DFT results

RPBE + harmonic transition-state theory on rescaled rev-vdW-DF2 geometries and vibrations predicts that outward diffusion of N at the Mo(100) surface (1.3 N atoms/nm², from its most stable site up to 2.15 Å deep to that on the surface) (remark: the same calculation in rev-vdW-DF2 missed its lab check; run without spin, though it may be magnetic) has a base-10 logarithm of the rate constant in s⁻¹ at 200 °C of -5.9, a base-10 logarithm of the rate constant in s⁻¹ at 300 °C of -2.6 and a base-10 logarithm of the rate constant in s⁻¹ at 400 °C of -0.3.

transition-state theory on r2SCAN+rVV10 predicts that the reaction Si-O + H2 → Si-H + H-O of one molecule with one Si-O bond in Hf2Si2O5N2 glass (at one 1.59 Å bond picked as typical, with the attacked Si bonded to 2 O and 2 N, and the leaving O to 1 Si and 1 Hf at an angle of 171° to the bond) (remark: not checked against measurements; a learned potential made the glass; other bonds change too; the search is unsure in glasses with a metal; the attacked bond doesn't fully break; no tunnelling or back reaction) has a base-10 logarithm of the unimolecular rate constant in s⁻¹ for reaction of the pre-reactive complex at 400 °C of -8.7, a log10 of the reaction rate per bond in s⁻¹ at 400 °C, in equilibrium with the gas at 1 bar of -11.8, a base-10 logarithm of the unimolecular rate constant in s⁻¹ for reaction of the pre-reactive complex at 900 °C of -0.3 and a log10 of the reaction rate per bond in s⁻¹ at 900 °C, in equilibrium with the gas at 1 bar of -3.9.

rev-vdW-DF2 + harmonic transition-state theory gives inward diffusion of B at the Al/Ru-terminated RuAl(110) surface (1.3 B atoms/nm², from its most stable site up to 2.15 Å deep to that 2.15 to 4.3 Å deep) (remark: not checked against measurements) a base-10 logarithm of the rate constant in s⁻¹ at 200 °C of -2.6, a base-10 logarithm of the rate constant in s⁻¹ at 300 °C of 0.1 and a base-10 logarithm of the rate constant in s⁻¹ at 400 °C of 2.1.

rev-vdW-DF2 + harmonic transition-state theory gives outward diffusion of N at the Ni/Si-terminated NiSi(010) surface (axes b < a < c, the most weakly bound atom of an adsorbed layer of 5.2 N atoms/nm² (3 per cell), with the others left on the surface, from its most stable site up to 2.15 Å deep to that on the surface) (remark: not checked against measurements) a base-10 logarithm of the rate constant in s⁻¹ at 200 °C of 11.4, a base-10 logarithm of the rate constant in s⁻¹ at 300 °C of 11.7 and a base-10 logarithm of the rate constant in s⁻¹ at 400 °C of 11.9.

r2SCAN+rVV10 + harmonic transition-state theory on rescaled rev-vdW-DF2 geometries and vibrations predicts that inward F diffusion at Al-terminated θ-CuAl2(001) (F coverage 5.5 nm⁻² (4 per cell), least strongly bound atom, lowest-energy adsorption site → lowest-energy subsurface site (depth ≤ 2.15 Å), others stay on the surface) (remark: not checked against measurements; the saddle leads to a state with another adatom moved) has a base-10 logarithm of the rate constant in s⁻¹ at 200 °C of -9.0, a base-10 logarithm of the rate constant in s⁻¹ at 300 °C of -5.3 and a base-10 logarithm of the rate constant in s⁻¹ at 400 °C of -2.6.

BEEF-vdW + harmonic transition-state theory on rescaled rev-vdW-DF2 geometries and vibrations predicts that inward diffusion of C at the Al-terminated Al3Ta(110) surface (1.4 C atoms/nm², from its most stable site up to 2.15 Å deep to that 2.15 to 5 Å deep) (remark: not checked against measurements; a whole plane shifted sideways, so it may depend on the slab's size; a lower route may have been missed) has a base-10 logarithm of the rate constant in s⁻¹ at 200 °C of -13.2, a base-10 logarithm of the rate constant in s⁻¹ at 300 °C of -8.6 and a base-10 logarithm of the rate constant in s⁻¹ at 400 °C of -5.3.

transition-state theory on r2SCAN+rVV10 gives the reaction Ge-S + H2S → Ge-SH + H-S of one molecule with one Ge-S bond in amorphous GeS2 (at one 2.15 Å bond picked for a low transition state, with the attacked Ge bonded to 3 S, and the leaving S to 2 Ge at an angle of 105° to the bond) (remark: not checked against measurements; a learned potential made the glass; may be several orders of magnitude too high; the attacked bond doesn't fully break; no tunnelling or back reaction) a base-10 logarithm of the unimolecular rate constant in s⁻¹ for reaction of the pre-reactive complex at 25 °C of 0.3 and a log10 of the reaction rate per bond in s⁻¹ at 25 °C, in equilibrium with the gas at 1 bar of 0.3.

BEEF-vdW + harmonic transition-state theory on rescaled rev-vdW-DF2 geometries and vibrations predicts that inward diffusion of H at the Ru(10-11) surface (the most weakly bound atom of an adsorbed layer of 10.6 H atoms/nm² (7 per cell), with the others left on the surface, from its most stable site on the surface to that up to 2.15 Å deep, no tunneling) (remark: not checked against measurements; the saddle leads to a state with another adatom moved) has a base-10 logarithm of the rate constant in s⁻¹ at 200 °C of -0.8, a base-10 logarithm of the rate constant in s⁻¹ at 300 °C of 1.6 and a base-10 logarithm of the rate constant in s⁻¹ at 400 °C of 3.3.

r2SCAN+rVV10 + harmonic transition-state theory on rescaled rev-vdW-DF2 geometries and vibrations predicts that inward diffusion of Si at the N-terminated ε-TaN(10-11) surface (Si at 1.2 atoms/nm², initial state the most stable surface site, final state the most stable site 2.15–4.3 Å beneath the surface) (remark: not checked against measurements; the saddle leads to a state with a displaced host atom) has a base-10 logarithm of the rate constant in s⁻¹ at 200 °C of -82.9, a base-10 logarithm of the rate constant in s⁻¹ at 300 °C of -66.3 and a base-10 logarithm of the rate constant in s⁻¹ at 400 °C of -54.7.

rev-vdW-DF2 + harmonic transition-state theory gives inward migration of atomic hydrogen at the (111) surface of palladium (most weakly bound H of a 10.1 atoms/nm² adlayer (6 per cell), others left on the surface, from its most stable surface site to the most stable site up to 2.15 Å deep, no tunneling) (remark: not checked against measurements) a base-10 logarithm of the rate constant in s⁻¹ at 200 °C of 8.1, a base-10 logarithm of the rate constant in s⁻¹ at 300 °C of 8.9 and a base-10 logarithm of the rate constant in s⁻¹ at 400 °C of 9.6.

transition-state theory on r2SCAN+rVV10 predicts that the reaction B-O + HCl → B-Cl + H-O of one molecule with one B-O bond in borosilicate glass with four B to 15 Si (modelled as Si30B8O72) (at one 1.37 Å bond picked for a low transition state, with the attacked B bonded to 3 O, and the leaving O to 1 B and 1 Si at an angle of 130° to the bond) (remark: not checked against measurements; the glass is a bond-switching model; may be several orders of magnitude too high; the attacked bond doesn't fully break; no tunnelling or back reaction) has a base-10 logarithm of the unimolecular rate constant in s⁻¹ for reaction of the pre-reactive complex at 25 °C of -2.5 and a log10 of the reaction rate per bond in s⁻¹ at 25 °C, in equilibrium with the gas at 1 bar of -2.6.

transition-state theory on r2SCAN+rVV10 predicts that the reaction Ti-O + NH3 → Ti-NH2 + H-O of one molecule with one Ti-O bond in TiSi2O6 glass (at a 1.79 Å scissile bond chosen as representative, where the attacked titanium has 4 O ligands and the leaving oxygen binds 1 Si and 1 Ti at 129° to the bond) (remark: not checked against measurements; a learned potential made the glass; other bonds change too; may be several orders of magnitude too high; the search is unsure in glasses with a metal; includes the molecule's move from another atom, where it may react more easily; the attacked bond doesn't fully break; no tunnelling or back reaction) has a base-10 logarithm of the unimolecular rate constant in s⁻¹ for reaction of the pre-reactive complex at 25 °C of -21.7.

RPBE + harmonic transition-state theory on rescaled rev-vdW-DF2 geometries and vibrations predicts that inward migration of atomic phosphorus at the (110) surface of tungsten (P at 1.8 atoms/nm², initial state the most stable surface site, final state the most stable site 2.15–4.3 Å beneath the surface) (remark: not checked against measurements; the saddle leads to a state with a displaced host atom) has a base-10 logarithm of the rate constant in s⁻¹ at 200 °C of -76.8, a base-10 logarithm of the rate constant in s⁻¹ at 300 °C of -61.3 and a base-10 logarithm of the rate constant in s⁻¹ at 400 °C of -50.4.

BEEF-vdW + harmonic transition-state theory on rescaled rev-vdW-DF2 geometries and vibrations gives outward diffusive transport of O at the mixed Si–Ti termination of Ti5Si3(0001) (2.1 O atoms/nm², from the lowest-energy site at a depth of 2.15–4.3 Å to the lowest-energy site within 2.15 Å below the surface) (remark: not checked against measurements) a base-10 logarithm of the rate constant in s⁻¹ at 200 °C of -15.5, a base-10 logarithm of the rate constant in s⁻¹ at 300 °C of -10.6 and a base-10 logarithm of the rate constant in s⁻¹ at 400 °C of -7.1.

r2SCAN+rVV10 + harmonic transition-state theory on rescaled rev-vdW-DF2 geometries and vibrations predicts that outward diffusive transport of S at the mixed Al–Rh termination of RhAl(110) (θ = 1.3 S atoms nm⁻², segregation from the preferred site 2.15–4.3 Å deep to the preferred surface site) (remark: not checked against measurements; metastable, as a structure with a displaced host atom lies lower; the saddle leads to a state with a displaced host atom) has a base-10 logarithm of the rate constant in s⁻¹ at 200 °C of 11.9, a base-10 logarithm of the rate constant in s⁻¹ at 300 °C of 12.1 and a base-10 logarithm of the rate constant in s⁻¹ at 400 °C of 12.3.

transition-state theory on r2SCAN+rVV10 predicts that the reaction Ta-N + H2 → Ta-H + H-N of one molecule with one Ta-N bond in Ta3N5 glass (at one 2.2 Å bond chosen for a low-lying TS, where the attacked Ta has 6 N neighbors and the leaving N has 4 Ta, at 96°, 98° and 160° to the bond) (remark: not checked against measurements; a learned potential made the glass; may be several orders of magnitude too high; the search is unsure in glasses with a metal; the attacked bond doesn't fully break; no tunnelling or back reaction) has a base-10 logarithm of the unimolecular rate constant in s⁻¹ for reaction of the pre-reactive complex at 25 °C of 7.0 and a log10 of the reaction rate per bond in s⁻¹ at 25 °C, in equilibrium with the gas at 1 bar of -8.6.

transition-state theory on r2SCAN+rVV10 gives the reaction Ge-Ge + H2 → Ge-H + H-Ge of one molecule with one Ge-Ge bond in GeSe glass (at one 2.65 Å bond selected for low transition-state energy, attacked Ge coordinated by 2 Se and 2 Ge, leaving Ge by 2 Se and 2 Ge, its other bonds at 92°, 114° and 116° to the breaking bond) (remark: not checked against measurements; a learned potential made the glass; may be several orders of magnitude too high; no tunnelling or back reaction) a base-10 logarithm of the unimolecular rate constant in s⁻¹ for reaction of the pre-reactive complex at 25 °C of -3.6 and a log10 of the reaction rate per bond in s⁻¹ at 25 °C, in equilibrium with the gas at 1 bar of -13.9.

rev-vdW-DF2 + harmonic transition-state theory predicts that Cl diffusion toward the bulk at the Sc-terminated ScSi(010) surface (axes c < a < b, 1.7 Cl atoms/nm², from its most stable site on the surface to that 2.15 to 4.3 Å deep) (remark: not checked against measurements; the saddle leads to a state with a displaced host atom) has a base-10 logarithm of the rate constant in s⁻¹ at 200 °C of -48.9, a base-10 logarithm of the rate constant in s⁻¹ at 300 °C of -38.2 and a base-10 logarithm of the rate constant in s⁻¹ at 400 °C of -30.8.

transition-state theory on r2SCAN+rVV10 predicts that the reaction Nb-O + HF → Nb-F + H-O of one molecule with one Nb-O bond in Nb2O5 glass (one representative site, d(Nb–O) = 2 Å, ∠Nb–O–Nb = 163°, attacked Nb bound to 6 O, leaving O to 2 Nb) (remark: not checked against measurements; a learned potential made the glass; other bonds change too; the search is unsure in glasses with a metal; includes the molecule's move from another atom, where it may react more easily; the attacked bond doesn't fully break; no tunnelling or back reaction) has a base-10 logarithm of the unimolecular rate constant in s⁻¹ for reaction of the pre-reactive complex at 400 °C of 5.1 and a base-10 logarithm of the unimolecular rate constant in s⁻¹ for reaction of the pre-reactive complex at 900 °C of 8.4.

BEEF-vdW + harmonic transition-state theory on rescaled rev-vdW-DF2 geometries and vibrations gives inward migration of atomic chlorine at the (110) surface of rhodium (Cl at 1.6 atoms/nm², initial state the most stable surface site, final state the most stable site 2.15–4.3 Å beneath the surface) (remark: not checked against measurements; a lower route may have been missed) a base-10 logarithm of the rate constant in s⁻¹ at 200 °C of -68.7, a base-10 logarithm of the rate constant in s⁻¹ at 300 °C of -54.7 and a base-10 logarithm of the rate constant in s⁻¹ at 400 °C of -44.8.

transition-state theory on r2SCAN+rVV10 predicts that the reaction Si-N + HCl → Si-Cl + H-N of one molecule with one Si-N bond in Si-rich hydrogenated amorphous silicon nitride (a-SiN:H, 13 at.% H, Si52N56H16 supercell) (attack at Si bearing 1 H and 3 N, one 1.75 Å bond chosen as representative, leaving N attached to 3 Si with its other bonds 108° and 133° from it) (remark: not checked against measurements; the glass is a bond-switching model; may be several orders of magnitude too high; the highest of 2 saddles; no tunnelling or back reaction) has a base-10 logarithm of the unimolecular rate constant in s⁻¹ for reaction of the pre-reactive complex at 25 °C of 2.6 and a log10 of the reaction rate per bond in s⁻¹ at 25 °C, in equilibrium with the gas at 1 bar of -25.8.

r2SCAN+rVV10 + harmonic transition-state theory on rescaled rev-vdW-DF2 geometries and vibrations predicts that B diffusing outward at the Nb(110) surface (1.6 B atoms/nm², from the lowest-energy site at a depth of 2.15–4.3 Å to the lowest-energy site within 2.15 Å below the surface) (remark: not checked against measurements) has a base-10 logarithm of the rate constant in s⁻¹ at 200 °C of 0.6, a base-10 logarithm of the rate constant in s⁻¹ at 300 °C of 2.8 and a base-10 logarithm of the rate constant in s⁻¹ at 400 °C of 4.3.

RPBE + harmonic transition-state theory on rescaled rev-vdW-DF2 geometries and vibrations predicts that outward F transport at the C49-TiSi2(021) surface terminated by Si (axes a < c < b, 1.2 F atoms/nm², from its most stable site 2.37 to 4.73 Å deep to that up to 2.37 Å deep) (remark: not checked against measurements; the real surface would probably be partly covered by its own adatoms; metastable, as a structure with a displaced host atom lies lower; a lower route may have been missed; almost no barrier, so only a formal rate) has a base-10 logarithm of the rate constant in s⁻¹ at 200 °C of 13.0, a base-10 logarithm of the rate constant in s⁻¹ at 300 °C of 13.0 and a base-10 logarithm of the rate constant in s⁻¹ at 400 °C of 13.0.